1. cubic GeIrMnMo [F-43m], under uniaxial strain of +2% in the [001] direction: GGA-PBEsol (remark: doubtful) calculated energy gap 0.0 eV